Calculated properties

## amorphous SiO2 with 4.1 OH per nm², reaction O-H* + O-SnI3* → (O)2SnI2* + HI (later ligand exchange; following O-H* + SnI4 → O-SnI3* + HI; the grafted Sn is bonded to one O of the surface), 1.45 nm² cell
r2SCAN+rVV10 results
remark: this method missed its lab check on barriers; one patch of a glass that a learned potential made
activation barrier: 1.44 eV
reverse barrier (from the adsorbed products): 0.36 eV

## hydrogen-terminated Si(001)-2×1 surface with SB steps in the non-rebonded configuration, reaction Si3H8(g) + H* → SiH3* + Si2H6(g) (exchange with a surface group; the molecule's Si atom gives one of its own H atoms to the leaving group, and takes the surface's) at a surface Si atom at a step's edge, 4.73 nm² cell
rev-vdW-DF2//r2SCAN+rVV10 results
remark: not checked against measurements
activation barrier (largest rise from a minimum to a saddle): 1.54 eV
reverse barrier (largest rise from a minimum to a saddle): 1.55 eV

## otherwise H-saturated Ge(001)(2×1), reaction Si2Cl6(g) → SiCl3* + SiCl3* (dissociative adsorption) at the two atoms of one dimer (bare Ge and bare Ge), 2.56 nm² cell
r2SCAN+rVV10 results
remark: this method missed its lab check on barriers; a higher saddle may lie on the way; a lower path may exist; other bonds change too
activation barrier (from an intermediate): 2.02 eV
transition-state energy (relative to the separated reactants): 0.36 eV
reverse barrier: 2.78 eV

## hydroxylated monoclinic HfO2(-111), with 2.3 terminal OH and 2.3 bridging OH per nm², reaction O-H* + SiMe3(NHSiMe3) → O-SiMe3* + SiMe3(NH2) (first ligand exchange), 1.31 nm² cell
ωB97M-V//r2SCAN+rVV10 results
remark: r2SCAN+rVV10 missed its lab check on barriers; a higher saddle may lie on the way; a more strongly bound state lies off this path; other bonds change too; the barrier may be largely the molecule's release from another site
activation barrier (from the adsorbed state): 0.85 eV

## pristine Pt(111) surface, reaction SiH4 → SiH3* + H* (dissociative adsorption), 1.07 nm² cell
r2SCAN+rVV10 results
remark: this method missed its lab check on barriers; no saddle was found
activation barrier (from the start of the path): 0.00 eV

## Si0.5Ge0.5(100), with OH on each dimer's Si and H on its Ge, on alternate sides of the row, etch step (*GeH)(*Si)2Si(OH) + HCl(g) → (*GeH)(*Si)SiCl(OH) + *SiH (HCl breaking the Si-Si back bond), at a site where one Si atom starts bonded to O at 1.66, Si at 2.35, Si at 2.37, Ge at 2.47 Å, 1.22 nm² cell
ωB97M-V//r2SCAN+rVV10 with a CCSD(T) cluster correction results
remark: r2SCAN+rVV10 missed its lab check on barriers; a lower path may exist; one random arrangement of the alloy
activation barrier (from the adsorbed state): 1.72 eV
transition-state energy (relative to the separated reactants): 1.32 eV
reverse barrier: 1.93 eV

## uncovered (0001) surface of beta-phase Si3N4, etch step Br2(g) → Br (on 1 N and 1 Si) + Br (on 1 Si) (Br2 breaking its Br-Br bond), 1.50 nm² cell
RPBE//r2SCAN+rVV10 results
remark: not checked against measurements; a lower path may exist; the surface is metastable, as it has a lower form
activation barrier (from the adsorbed state): 0.72 eV
transition-state energy (relative to the separated reactants): -0.02 eV
reverse barrier: 0.67 eV